{"formula": "Ir(111), with a quarter layer of O in fcc hollows (2×2)", "case": "surface Ir atom (bonded to 9 Ir, and to Br of the adsorbate; 1.2 Å below the adsorbate-free surface's top heavy atom; one of 4 alike) beside reacted SiBr4 (split into Br2Si (on Ir and O) and 2 × Br (on Ir)), coverage 0.98 per nm²", "xc": "PBEsol ΔSCF on r2SCAN+rVV10 geometries", "remark": "its lab check passed, but had no case like this; other products may be lower", "core-level Ir 4f7/2 binding energy (from the Fermi level, calibrated to one measured line) [eV]": 60.35, "core-level Ir 4f7/2 binding-energy shift (relative to the substrate's own line) [eV]": -0.46}